DFT results

* Zr6ON2 (space group P-31m): r2SCAN+rVV10 ΔE_f -1.61 eV/atom
* Cu2ZnGeSe2S2 (space group Pmn21): DFT-HSE06 magnetic moment 0.00 μ_B/atom
* Ni6SiS2 (space group I-4m2): DFT-r2SCAN computed E_g 0.00 eV
* V12Al3C8(0001) surface (space group P63/mcm): DFT-PBEsol surface energy 2.53 J/m²
* DyNiSn(100) surface (space group Pnma), non-spin-polarized: DFT-r2SCAN WF 2.66 eV
* Bi3(TeO6)(BO3) (space group P63), neutral vacancy on the O sublattice (VO), O-rich regime: DFT-r2SCAN energy of formation 2.53 eV
* MoAl31Bi16Sb16 (space group P1): HSEsol computed E_g 0.47 eV
* AuSi(311) surface (space group Pnma): r2SCAN+rVV10 WF 4.89 eV
* La2PbHO (space group I-4m2): r2SCAN+rVV10 magnetic moment 0.00 μ_B/atom
* Y5In2O (space group Pnma): DFT-r2SCAN mass density 5.62 g cm⁻³, energy above the convex hull of competing phases 90 meV per atom, cohesive energy 4.62 eV/atom, N(E_F) 0.51 per eV per atom
* Ta3AlC2 (space group P63/mmc), (0001) surface: DFT-r2SCAN surface energy 2.63 J/m²
* Ti4TaN4(001) surface (space group I4/m): DFT-r2SCAN (remark: on (001), O next to Ta, H to N) dissociative chemisorption energy of H2O with fragments on neighbouring sites at the r²SCAN level -0.53 eV